Calculated properties

MgZnO₂ in space group Pmc2₁ doped to 2.6×10²¹ cm⁻³ with Sb on the Mg sublattice (12.5% of sites) (ordered alloy, neutral dopant supercell, cell not relaxed after doping (undoped r2SCAN lattice), m site, no spin-orbit) was studied in HSE06 on r²SCAN geometries (remark: not checked against measurements; the host is distorted throughout the cell; another form is close in energy, and other methods may prefer it), where its total moment μ_tot per dopant equals 1 μ_B, its magnetic moment of the antimony atom equals 0.40 μ_B and its local magnetic moment on the neighbors of Sb equals 0.21 μ_B.

Within HSE06 ΔSCF on r²SCAN+rVV10 geometries, an F atom (in C5HF6O2; bonded to C; one of 6 alike) of reacted hexafluoroacetylacetone (enol) (split into C5HF6O2 (on Hf) and H (on O)) on (-111)-oriented monoclinic HfO₂ after surface hydroxylation (2.3 × 10¹⁴ terminal and 2.3 × 10¹⁴ bridging OH groups/cm²) (areal coverage of 0.76 per square nanometer) (remark: not checked against measurements; other products may be lower) is found to have a F 1s binding energy shift with respect to F bonded to C in Hhfac vapor, average of 6 like atoms of -0.95 eV.

A Sc_Al-Nᵢ pair in wurtzite aluminium nitride (Cs geometry, charge q = +1) was studied in PBEsol at r²SCAN's lattice, where its nitrogen–nitrogen bond distance in the defect centre equals 1.263 Å.

A F_O-Y_Hf pair in hafnon (hafnium(IV) silicate) (charge -1, spin 1/2, about Cs symmetry, nucleus: Si with 3 O at 1.63 to 1.64 Å and 1 F at 1.95 Å, with the most spin) was studied in PBEsol on HSE06 geometries (remark: this charge is never the stable one), where its net spin within the atom's Voronoi cell equals 0.378 electrons.

Within r²SCAN, heavily Al-doped diamond (Fd-3m, doping concentration 1.4 × 10²¹ cm⁻³, 0.781% of C lattice sites) (periodically repeated neutral impurity with -43m point symmetry, at the pure host's r2SCAN lattice constants) (remark: not checked against measurements) is found to have an avg. NN bond length at the Al atom of 1.774 Å, a displacement of the Al atom from its ideal lattice site of 0.00 Å, a total moment μ_tot per dopant of 0.81 μ_B and an average bond length of the replaced host atom before doping of 1.541 Å.

SnO₂ (P42/mnm) heavily doped with I to 1.1×10²¹ cm⁻³ (2.08% substitution of O) (periodic array of neutral dopants, at the undoped r2SCAN lattice, site symmetry m) was studied in r²SCAN (remark: not checked against measurements; another form is close in energy, and other methods may prefer it), where its avg. NN bond length at the I atom equals 2.577 Å, its d_min(I–NN) equals 2.522 Å, its maximum I–ligand bond length equals 2.605 Å, its displacement of the I atom from its ideal lattice site equals 0.66 Å, its average bond length of the replaced host atom before doping equals 2.064 Å and its mean Δa/a0 (free cell) equals 1.139 %.

Within harmonic transition-state theory on optB88-vdW//rev-vdW-DF2, the reaction Al(EtCp)Cl2* → AlCl2* + (EtCp)* on Al-terminated Ni2Al3(10-11) (remark: the same calculation in rev-vdW-DF2 missed its lab check on barriers) is found to have a log10 of the forward rate constant in s⁻¹ at 200 °C of 6.8, a log10 of the forward rate constant in s⁻¹ at 300 °C of 7.7, a log10 of the forward rate constant in s⁻¹ at 400 °C of 8.3, a common logarithm of the rate constant of the back reaction in s⁻¹ per site, at 300 °C and unit coverages of 5.5 and a log10 of the reactive sticking coefficient at 300 °C of 0.0.

Within PBE0-D3(BJ)/SMD//B3LYP-D4, In-As bond oxidation in an aqueous medium with Cl₂ as the oxidizing agent (InAs represented by an In(OH)₂(H₂O)-AsH₂ cluster) (3 additional explicit water molecules, 1 M etchant, stepwise oxidation, alternative to the lowest pathway found) (remark: this method missed its lab check; rough, as a constrained structure stands in for a saddle; the metal has fewer neighbors than in many solids, so may react far more easily than its film; the metal may hold too few waters; ωB97M-V's barriers on metals are below measured ones) is found to have an effective activation Gibbs energy at 25 °C (maximum rise above the lowest preceding minimum, reactants included) of 24.5 kJ mol⁻¹.

Within RPBE, manganese substituting for aluminum at the Σ7 (321)[-111] symmetric tilt grain boundary in CsCl-type NiAl (solute concentration at the boundary of 1 atom/0.92 nm²) (remark: not checked against measurements) is found to have a Rice-Wang ΔW_sep per solute, no solute migration to a better surface site after cleavage (< 0 embrittling) of 0.21 eV.

Within r²SCAN on HSE06 geometries, an Al_Y-Al_Y pair in cubic yttrium(III) oxide (Ia-3) (charge +1, spin 1/2, on the Y site with 6 O at a mean 2.28 Å and the Y site with 6 O at a mean 2.28 Å, about C1 symmetry, nucleus: O with 1 Al at 1.82 Å and 2 Y at 2.33 to 2.35 Å, 2.84 Å from the atom with the most spin) (remark: a lower, rearranged state exists; in a test radical the isotropic part was over 25% off the all-electron value) is found to have an a_iso(¹⁷O) of -17.6 MHz and an electron–nuclear dipolar coupling constant T for ¹⁷O (A∥ = A_iso + 2T) of -17.4 MHz.

tin on the silicon site near the SiO₂/Si₃N₄ interface (site with 1 N and 3 O neighbors in amorphous SiO₂, 1.2 Å away from interface 2) was studied in HSE06 (remark: one site in one model; this method missed its lab check), where its Fermi level above the amorphous SiO₂ VBM at which charge states -1 and -2 have equal formation energy equals 5.17 eV and its energy from the -1/-2 transition level up to the amorphous SiO₂ CBM equals 2.30 eV.

Within LAK on r²SCAN geometries, a Zn atom (bonded to 4 O; 3.72 Å from the defect) at an O vacancy with one H 4.0 Å away (charge -1; as H on metal; the missing O was bonded to 2 In and 1 Ga; the metals nearest to the vacant site are Zn at 1.7 Å, In at 2.0 Å, In at 2.5 Å, Zn at 3.0 Å and Ga at 3.5 Å) in InGaZnO₄ (amorphous, quench rate = 270 K/ps) (remark: such values missed their lab check; a learned potential made the glass; it may ionize in a larger cell; metals trap two of the electrons, and in HSE06 such forms are almost never as stable as charge +1) is found to have a zinc-67 quadrupolar coupling C_Q of -19.7 MHz.

C on the Si sublattice at the C-terminated core of the 30° basal-plane Shockley partial in carborundum (P6₃mc) (4H polytype, Burgers vector 1/3⟨1-100⟩, line along ⟨11-20⟩, glide plane (0001), core structure: glide set, with its core atoms paired along the line, one defect per 12.3 Å of line) was studied in r²SCAN (remark: this method missed its lab check in Si), where its Eb to the dislocation (Eb > 0 attractive), EF − E_VBM = 0.44 eV equals 0.66 eV and its Eb to the dislocation (Eb > 0 attractive), EF − E_VBM = 1.85 eV equals 0.74 eV.

Within harmonic transition-state theory on optB88-vdW//rev-vdW-DF2, *HCHO → *HCO + *H over Ir(100) (remark: the same calculation in rev-vdW-DF2 missed its lab check on barriers) is found to have a log10 of the forward rate constant in s⁻¹ at 200 °C of 13.0, a log10 of the forward rate constant in s⁻¹ at 300 °C of 13.1, a log10 of the forward rate constant in s⁻¹ at 400 °C of 13.1, a common logarithm of the rate constant of the back reaction in s⁻¹ per site, at 300 °C and unit coverages of 6.0 and a log10 of the reactive sticking coefficient at 300 °C of 0.0.

The reaction PH3(g) → PH2* + H* (dissociative adsorption) at two atoms of one trimer (bare As and bare As) on clean InAs(111)B-2×2 (1.92 nm² cell) was studied in rev-vdW-DF2//r²SCAN+rVV10 (remark: r2SCAN+rVV10 missed its lab check on barriers), where its surface reaction barrier from the adsorbed reactant, E_act equals 2.07 eV, its transition state energy with respect to the isolated reactants equals 1.78 eV and its energetic span δE, max(Ej − Ei) with state j after state i equals 2.07 eV.

A Zn atom (bonded to 4 O; 3.76 Å from the defect) at an O vacancy (charge +2; the missing O was bonded to 4 Zn; nearest metals Zn at 1.9 Å, Zn at 2.1 Å, Zn at 2.4 Å, Zn at 2.9 Å and Zn at 2.9 Å) in a-InZnO (In:Zn = 1:3) was studied in r²SCAN (remark: not checked against measurements; a learned potential made the glass; without the cell's charged background, about 0.2 eV higher per unit of positive charge; with the core hole its sign may differ), where its Zn 1s XPS binding energy shift (initial-state approximation) referenced to the mean of all Zn sites in the defect-free film equals -0.10 eV and its defect-induced initial-state shift in the Zn 1s binding energy of the same atom equals 0.20 eV.

An O atom (bonded to 1 Ga and 2 Zn; 3.58 Å from the defect) at interstitial H (charge +1; as a hydroxyl; nearest metals Zn at 2.4 Å, Ga at 2.4 Å, Zn at 2.5 Å, Zn at 2.7 Å and Ga at 2.9 Å) in a-GaZnO (Ga:Zn = 1:2) was studied in LAK on r²SCAN geometries (remark: such values missed their lab check; a learned potential made the glass), where its ¹⁷O quadrupolar coupling constant C_Q equals 5.33 MHz.

Within rev-vdW-DF2, the sublimation Er2(OtBu)2(C5H5)4(s) → Er2(OtBu)2(C5H5)4(g) (P21/c phase, molecular solid, 2 formula units in each primitive cell) (remark: this method missed its lab check on differences between like compounds; probably too high, as the crystal has no thermal expansion or disorder; a very soft mode may overstate the entropy and pressure) is found to have a molar sublimation entropy Δ_subS_m(298 K, 1 bar) of 228 J/(mol K).

A Ga atom (bonded to 4 O at 1.82 to 1.87 Å) (the higher in coupling of 2 such) in amorphous 1:3:6 indium-gallium-zinc oxide (undefected host, quenched structure no. 8) was studied in r²SCAN (remark: such values missed their lab check; a learned potential made the glass), where its ⁷¹Ga quadrupolar coupling constant C_Q equals 11.8 MHz and its asymmetry parameter η of the electric field gradient tensor equals 0.52.

The band of the Si-H stretch of SiH bonded to three Si (one mode per cell) at the reacting site after the step GeH4(g) → GeH3* + H* (at the two atoms of one dimer (bare Si and bare Si)) on clean Si(001)-2×1 (2.4 nm² cell) was studied in r²SCAN+rVV10 (remark: not checked against measurements; the product may have lower forms), where its per-cell infrared absorption intensity for light polarized normal to the surface equals 15 km/mol.

Within HSE06 on r²SCAN geometries, In_i in a-SiCN:H ([H] = 21 at.%) (charge state +1, EF at midgap, averaged over the lowest-energy site of each cell) (remark: not checked against measurements; the glass is a bond-switching model; the guest binds to a flaw of the glass in some cells; the glass settled further in some cells) is found to have a solution energy with a gas-phase In atom as reference of -1.10 eV.

A Sc_Zr-V_O pair in m-zirconium oxide (charge +1, on the O site with 3 Zr at 2.05 to 2.16 Å, atom: O with 2 Zr at 2.01 to 2.12 Å and 1 Sc at 2.14 Å, 2.1 Å from the defect) was studied in r²SCAN, where its O Bader charge q (ground state) equals -1.31 e and its Bader charge difference Δq of O (defective minus pristine crystal) equals -0.01 e.

gaseous InMeBr (name: bromo(methyl)indium) was studied in binary-encounter-Bethe (BEB) theory on G0W0 levels//ωB97X-D3(BJ) (remark: this method missed its lab check), where its maximum total electron-impact ionization cross section equals 12.4 Å².

Within r²SCAN, Li on Ta's site in Ta3N5 (Cmcm) (on the 4c site with 6 N neighbours at a mean 2.08 Å) is found to have a distance between Li and its nearest neighbor N in the +2 charge state of 2.00 Å, an off-center displacement of Li (charge state +2) of 0.60 Å, a distance between Li and its nearest neighbor N in the +1 charge state of 2.07 Å, an off-center displacement of Li (charge state +1) of 0.38 Å, a distance between Li and its nearest neighbor N in the -4 charge state of 2.08 Å and an off-center displacement of Li (charge state -4) of 0.03 Å.

an unsaturated bond on a Si atom bonded to three other Si atoms, close to the interface of Al₂O₃ on Si(001) (0.5 Å into the Si from interface 2, the lower (001) face of Si against Al2O3, total charge 0, reaction: Si-F + H2O → Si-OH + HF) was studied in HSE06 (remark: one path at one site in one model; an end point may not be fully relaxed; the path dips below its end; not checked against measurements), where its energy of the final state with respect to the neutral passivated site alone and a free H₂O molecule equals 0.27 eV.

Within PBEsol on HSE06 geometries, the point defect Cd_Ge in diamond-cubic germanium (Fd-3m) (at the measured lattice, charge -1, spin 1/2, about Cs symmetry, nucleus: Ge with 4 Ge at 2.44 to 2.46 Å, 6.25 Å from the atom with the most spin, mean of 2 alike) (remark: probably depends on the cell's size; sensitive to the k-mesh; the isotropic part lacks core polarization) is found to have a ⁷³Ge isotropic HF parameter a of -2.79 MHz and a uniaxial part (A∥ − A_iso)/2 of the Ge-73 hyperfine tensor of -1.49 MHz.

Within RPBE on r²SCAN geometries, Na diffusing by the vacancy mechanism in trinickel silicide (Pm-3m) (occupying the Ni lattice site, associated with a missing Ni atom) (remark: the same calculation in r2SCAN missed its lab check; an upper bound) is found to have an activation energy for diffusion with a frozen-in vacancy concentration of 0.66 eV.

Within optB86b-vdW, parallel bilayer GaSe-type InTe, AbbA BccB to AbbA CaaC sliding pathway (stacking listed bottom to top, anions in uppercase) (remark: the same calculation in r2SCAN+rVV10 missed its lab check; sensitive to the choice of valence shells) is found to have a width of a shear stacking boundary according to the Frenkel-Kontorova model of 3.17 nm.

An O atom (bonded to 1 In and 3 Zn at 2.01 to 2.10 Å) in amorphous 5:1:3 indium-gallium-zinc oxide (undefected host, quenched structure no. 6) was studied in HSE06 on r²SCAN geometries (remark: such values missed their lab check; a learned potential made the glass), where its ¹⁷O quadrupolar coupling constant C_Q equals 3.98 MHz.

the reaction Rh(CH₂CHCH₂)(CO)₂* → Rh(CH₂CHCH₂)(CO)* + CO* on Al/Rh-terminated RhAl(110) precovered with 4.0 Al(CH₃) per nm² (periodic surface cell of 1.01 square nanometres) was studied in harmonic transition-state theory on rev-vdW-DF2 (remark: this method missed its lab check on clean surfaces' barriers), where its common logarithm of the rate constant of the back reaction in s⁻¹ per site, at 300 °C and unit coverages equals 3.8 and its log10 of the reactive uptake coefficient at 300 °C, excluding site blocking by the layer equals 0.0.

H₂_ad → 2 H_ad on Ru(10-15) with a preadsorbed H layer of 14.8 atoms nm⁻² (periodic surface cell of 1.35 square nanometres) was studied in harmonic transition-state theory on rev-vdW-DF2 (remark: this method missed its lab check on clean surfaces' barriers; the layer has a lower arrangement that the search missed), where its log10 of the reactive uptake coefficient at 300 °C, excluding site blocking by the layer equals -0.1.

An In atom (bonded to 5 O; 3.82 Å from the defect) at an O vacancy holding one H (charge +1; as H on metal; the missing O was bonded to 2 In and 1 Ga; nearest metals Ga at 1.9 Å, In at 2.1 Å, In at 2.2 Å, In at 3.4 Å and In at 3.6 Å) in a-InGaO (In:Ga = 2:1) was studied in HSE06 on r²SCAN geometries (remark: such values missed their lab check, which had only other elements; a learned potential made the glass; the sign means little, as η is near 1), where its indium-115 quadrupolar coupling C_Q equals 378 MHz.